DFT results

Task: estimate the MACE-MPA-0 (machine-learned potential) result for La2ScAlO6 in P-6m2.
Answer: softest optical mode frequency at q = 0 (negative if unstable) -162.6 1/cm

Task: estimate the r2SCAN result for Ba4Zr3SnO12 in P4/mmm (-2% biaxial strain in the (001) plane).
Answer: softest optical mode frequency at q = 0 (negative if unstable) 67.09 1/cm

Task: estimate the SevenNet-l3i5 (machine-learned potential) result for Ca2SeSO2 in R3m.
Answer: softest optical mode frequency at q = 0 (negative if unstable) -51.49 1/cm

Task: estimate the PBEsol result for LuRu2Si2 in I4/mmm.
Answer: softest optical mode frequency at q = 0 (negative if unstable) 107.3 1/cm